First-principles data

At the PBE level, the (010) facet of löllingite (FeAs2) (thickness t = 14.7 Å) (remark: doubtful) shows a surface energy γ of 1.30 J/m2. According to RPBE, the (010) LiBC5 surface (Amm2, No. 38) (thickness t = 7.6 Å) has an ionization potential of 5.22 eV.